Na2Ga2OSe3 (space group C2), -0.5% uniaxial strain along [010] by r²SCAN => lattice constant a 10.47 Å, lattice constant b 6.353 Å, length of lattice vector c 6.143 Å, ρ_calc 4.085 g/cm³, avg. NN distance rNN 2.197 Å, minimum first-shell distance around Se 2.393 Å
Mg₂CdZnO₄ (space group R3m, No. 160) by PBEsol+D3(BJ) => electron band mass 0.26 m_0
Cu₇Ge (space group Fm3̄m, No. 225) by PET-OMat-S (machine-learned potential) => E_form 0.00 eV atom⁻¹
BaSb₂B₂O₇ (space group R32, No. 155) by r²SCAN => E_form -2.27 eV atom⁻¹
Tl₂HgSiSe₄ (space group I4̄2m, No. 121), -1.5% biaxial strain in the (100) plane by r²SCAN => average volume per atom 27.3 Å³ per atom
Al₂AsSb (space group P4̄m2, No. 115), -0.5% uniaxial strain along [110] by HSE06 => computed direct band gap 1.339 eV, total energy per atom referenced to zero strain 0.147 meV atom⁻¹, longitudinal stress in uniaxial tension (+) or compression (−) -0.348 GPa
TiAuIn (space group F4̄3m, No. 216) by WC => E_form -0.25 eV atom⁻¹
W₃Mo₃Al₂ (space group Pmm2, No. 25) by PBEsol (remark: without LO-TO splitting) => ω_max(Γ) 360 1/cm